First-principles data

Q: What does HSE06 give for H<sub>6</sub>O<sub>16</sub>S<sub>4</sub>Zn (P2<sub>1</sub>/c)?
A: The calculated smallest direct band-gap energy E<sub>g</sub>,dir is 7.88 eV and the calculated SOC-corrected band gap is 7.75 eV.

Task: estimate the HSE06 result for Li2HfCl6 (P-31c).
Answer: calculated smallest direct band-gap energy E<sub>g</sub>,dir 5.58 eV, calculated SOC-corrected band gap 5.37 eV and calculated SOC-corrected minimum direct gap 5.51 eV

Q: What does HSE06 give for Cu<sub>4</sub>GaLa (F-43m)?
A: The calculated smallest direct band-gap energy E<sub>g</sub>,dir is 0.74 eV and the calculated SOC-corrected band gap is 0.28 eV.

Task: estimate the r2SCAN result for KCu(HSeO3)2Cl (P2/c).
Answer: calculated smallest direct band-gap energy E<sub>g</sub>,dir 1.28 eV

In experiments on Sc2Se3 (Fddd), the band gap is 2.13 eV.
Q: What does HSE06 give for Sc<sub>2</sub>Se<sub>3</sub> (scandium(III) selenide) (P2<sub>1</sub>/m)?
A: The calculated smallest direct band-gap energy E<sub>g</sub>,dir is 1.78 eV, the calculated SOC-corrected band gap is 1.64 eV and the calculated SOC-corrected minimum direct gap is 1.65 eV.

Q: What does HSE06 give for K3CaNi2F9 (P-3m1)?
A: The calculated smallest direct band-gap energy E<sub>g</sub>,dir is 6.56 eV.

Task: estimate the HSE06 result for Na6ZnBr8 (Fm-3m).
Answer: calculated smallest direct band-gap energy E<sub>g</sub>,dir 4.75 eV and calculated SOC-corrected band gap 4.66 eV

Task: estimate the HSE06 result for C<sub>12</sub>H<sub>14</sub>Cl<sub>2</sub>N<sub>6</sub>O<sub>4</sub> (P-1).
Answer: calculated smallest direct band-gap energy E<sub>g</sub>,dir 3.61 eV and calculated SOC-corrected band gap 3.61 eV

Task: estimate the HSE06 result for Ba2PbSi2O6(SO4) (Pnma).
Answer: calculated smallest direct band-gap energy E<sub>g</sub>,dir 5.71 eV, calculated SOC-corrected band gap 5.02 eV and calculated SOC-corrected minimum direct gap 5.43 eV

Q: What does HSE06 give for C<sub>8</sub>H<sub>14</sub>O<sub>8</sub> (P-1)?
A: The calculated smallest direct band-gap energy E<sub>g</sub>,dir is 6.85 eV and the calculated SOC-corrected band gap is 6.83 eV.

Q: What does r2SCAN+U give for Ag2Mn2Fe(PO4)3 (C2)?
A: The calculated smallest direct band-gap energy E<sub>g</sub>,dir is 0.98 eV.

Task: estimate the HSE06 result for Cs3Ca2USe6 (C2/m).
Answer: calculated smallest direct band-gap energy E<sub>g</sub>,dir 2.43 eV

Q: What does HSE06 give for Bi<sub>3</sub>InO<sub>6</sub> (R-3)?
A: The calculated smallest direct band-gap energy E<sub>g</sub>,dir is 3.42 eV, the calculated SOC-corrected band gap is 3.13 eV and the calculated SOC-corrected minimum direct gap is 3.13 eV.

Q: What does HSE06 give for Al<sub>5</sub>CuTe<sub>8</sub> (C2)?
A: The calculated smallest direct band-gap energy E<sub>g</sub>,dir is 1.64 eV, the calculated SOC-corrected band gap is 1.46 eV and the calculated SOC-corrected minimum direct gap is 1.46 eV.

Q: What does HSE06 give for La<sub>2</sub>S<sub>6</sub>Tl<sub>3</sub>Y (C2/m)?
A: The calculated smallest direct band-gap energy E<sub>g</sub>,dir is 2.74 eV, the calculated SOC-corrected band gap is 2.33 eV and the calculated SOC-corrected minimum direct gap is 2.59 eV.

Task: estimate the HSE06 result for SrLa2RhO6 (P21/c).
Answer: calculated smallest direct band-gap energy E<sub>g</sub>,dir 1.82 eV

Q: What does HSE06 give for Ag<sub>2</sub>K<sub>2</sub>Te<sub>4</sub>Th (C2/m)?
A: The calculated smallest direct band-gap energy E<sub>g</sub>,dir is 1.12 eV, the calculated SOC-corrected band gap is 1.04 eV and the calculated SOC-corrected minimum direct gap is 1.04 eV.

Q: What does HSE06 give for Ba2VSe3F2 (Pnma)?
A: The calculated smallest direct band-gap energy E<sub>g</sub>,dir is 2.03 eV.

Task: estimate the HSE06 result for O<sub>3</sub>Rb<sub>2</sub>Zn<sub>2</sub> (C2/m).
Answer: calculated smallest direct band-gap energy E<sub>g</sub>,dir 3.07 eV and calculated SOC-corrected band gap 3.07 eV

Q: What does HSE06 give for CsTmP<sub>4</sub>O<sub>12</sub>·6H<sub>2</sub>O (C2/c) (remark: 4f levels left out)?
A: The calculated smallest direct band-gap energy E<sub>g</sub>,dir is 7.50 eV.

Task: estimate the HSE06 result for BrI<sub>2</sub>Li<sub>2</sub>Tl (P-4m2).
Answer: calculated smallest direct band-gap energy E<sub>g</sub>,dir 4.19 eV, calculated SOC-corrected band gap 3.01 eV and calculated SOC-corrected minimum direct gap 3.69 eV

Q: What does HSE06 give for AgKS<sub>2</sub>Zn (Cmme)?
A: The calculated smallest direct band-gap energy E<sub>g</sub>,dir is 2.73 eV and the calculated SOC-corrected band gap is 2.73 eV.

Q: What does HSE06 give for CaZn2P2 (P-3m1)?
A: The calculated smallest direct band-gap energy E<sub>g</sub>,dir is 1.93 eV and the calculated SOC-corrected band gap is 1.51 eV.

Q: What does HSE06 give for CrK<sub>3</sub>Pu<sub>2</sub>Se<sub>6</sub> (C2/m)?
A: The calculated smallest direct band-gap energy E<sub>g</sub>,dir is 1.45 eV.

Q: What does HSE06 give for YbPo (Fm-3m)?
A: The calculated smallest direct band-gap energy E<sub>g</sub>,dir is 1.70 eV, the calculated SOC-corrected band gap is 0.45 eV and the calculated SOC-corrected minimum direct gap is 1.03 eV.

Task: estimate the HSE06 result for Ba2YPoO6 (R-3).
Answer: calculated smallest direct band-gap energy E<sub>g</sub>,dir 2.31 eV

Q: What does r2SCAN+rVV10 give for LuMnInSe3 (Cmcm)?
A: The calculated smallest direct band-gap energy E<sub>g</sub>,dir is 1.63 eV.

Q: What does HSE06 give for C<sub>12</sub>H<sub>22</sub>Er<sub>2</sub>O<sub>23</sub> (P1) (remark: 4f levels left out)?
A: The calculated smallest direct band-gap energy E<sub>g</sub>,dir is 6.41 eV.

Task: estimate the HSE06 result for C<sub>18</sub>H<sub>4</sub>F<sub>10</sub>N<sub>2</sub>O (P1).
Answer: calculated smallest direct band-gap energy E<sub>g</sub>,dir 2.46 eV and calculated SOC-corrected band gap 2.43 eV

Q: What does r2SCAN+U give for CoMnO<sub>8</sub>P<sub>2</sub> (P1)?
A: The calculated smallest direct band-gap energy E<sub>g</sub>,dir is 0.86 eV.

Task: estimate the HSE06 result for BaV2O6 (C222).
Answer: calculated smallest direct band-gap energy E<sub>g</sub>,dir 4.40 eV and calculated SOC-corrected band gap 4.34 eV

Q: What does HSE06 give for Br<sub>6</sub>CdKY (P-31c)?
A: The calculated smallest direct band-gap energy E<sub>g</sub>,dir is 4.71 eV, the calculated SOC-corrected band gap is 4.57 eV and the calculated SOC-corrected minimum direct gap is 4.57 eV.